{"compound": "InTe", "system": "ultrathin sheet, bilayer, 180° twist, Te on top of Te", "method": "PBEsol+D3", "electron affinity [eV]": 3.90}
{"compound": "SnPbCSi", "space_group": "Pmm2", "system": "1 + 1 superlattice", "method": "LDA", "cell volume per atom [Å^3/atom]": 21.7}
{"compound": "HfSe₂", "system": "ultrathin sheet", "method": "LDA", "E_vac − E_VBM [eV]": 5.70}
{"compound": "InAlO3", "space_group": "P63/mmc", "method": "MACE-MPA-0+D3(BJ) (machine-learned potential)", "enthalpy of formation [eV per atom]": -2.50}
{"compound": "Ga2AlBN2As2", "space_group": "Pc", "system": "2 + 2 superlattice", "method": "PBEsol", "average distance from Al to the nearest atom [Å]": 1.875, "average distance from B to the nearest atom [Å]": 1.561}
{"compound": "CrPI", "system": "ultrathin sheet, bilayer, 180° twist, P above a hollow site", "method": "LDA", "D(E) averaged from about 0.2 eV below to about 0.2 eV above E_F [states/eV per atom]": 0.695, "spin polarization around the Fermi energy [%]": 68.49, "max. atomic spin moment m_s [μ_B]": 2.091, "binding energy per unit area between the two layers [J/m^2]": 0.523}
{"compound": "MnFeC₂O₆", "space_group": "R32, rhombohedral", "system": "2/2 superlattice", "method": "PBEsol", "remark": "not the ground state", "calculated density [g/cm^3]": 3.932, "avg. NN distance r_NN [Å]": 1.461, "unit-cell parameter a [Å]": 4.715, "unit cell dimension c [Å]": 30.37, "mean interatomic distance between iron and its 6 nearest neighbouring atoms [Å]": 2.116, "mean interatomic distance between manganese and its 6 nearest neighbouring atoms [Å]": 2.170}
{"compound": "FeCoPt₂B₄", "space_group": "Pm, monoclinic", "method": "LDA", "D(E) averaged from about 0.4 eV below to about 0.4 eV above E_F [states/eV per atom]": 0.311}
{"compound": "PtO2", "system": "sheet, two layers, parallel, O over a deeper O", "method": "LDA", "binding energy per unit area between the two layers [J/m^2]": 0.229}
{"compound": "InS", "system": "ultrathin sheet", "method": "vdW-DF-cx", "electron affinity [eV]": 4.34}
{"compound": "CoNiTe₄", "space_group": "P3̄m1, trigonal", "system": "1/1 superlattice", "method": "r²SCAN", "calculated energy band gap [eV]": 0.00}
{"compound": "InGaPAs", "space_group": "Pmm2, orthorhombic", "method": "PBE0", "calculated energy band gap [eV]": 1.54}
{"compound": "CsLuScCAs", "space_group": "P4mm", "system": "2 + 2 superlattice", "method": "PET-OMAD-S (machine-learned potential)", "cell volume per atom [Å^3/atom]": 29.9}
{"compound": "Sb₂SeTe₂", "system": "ultrathin sheet, 180°-twisted bilayer, Te-on-Se stacking", "method": "r²SCAN+D3(BJ)", "remark": "doubtful", "electron affinity [eV]": 5.02}
{"compound": "SrLaPd₄Ge₄", "space_group": "P4/mmm, tetragonal", "system": "1/1 superlattice", "method": "PBE", "calculated energy band gap [eV]": 0.00}
{"compound": "Mn₃Cu₃Sn₂", "space_group": "P3̄m1, trigonal", "system": "2/2 superlattice", "method": "PBE", "D(E) averaged from about 0.4 eV below to about 0.4 eV above E_F [states/eV per atom]": 0.696, "spin polarization around the Fermi energy [%]": -20.26, "max. atomic spin moment m_s [μ_B]": 2.817}